Calculated properties

| compound | space group | theory | result |
|---|---|---|---|
| intermetallic Pd6Cu2Zn | No. 12 | r²SCAN | average volume of palladium atoms by Bader partitioning 15.4 Å3; average volume of copper atoms by Bader partitioning 11.3 Å3; average volume of zinc atoms by Bader partitioning 11.0 Å3 |
| intermetallic Mg2Zn3Ga4 | No. 69 | r²SCAN | imaginary dielectric function ε_2 (interband only) at 0.5 eV 163; imaginary dielectric function ε_2 (interband only) at 0.75 eV 115; imaginary dielectric function ε_2 (interband only) at 1 eV 90; imaginary dielectric function ε_2 (interband only) at 1.25 eV 70; imaginary dielectric function ε_2 (interband only) at 1.5 eV 51; imaginary dielectric function ε_2 (interband only) at 2 eV 24 |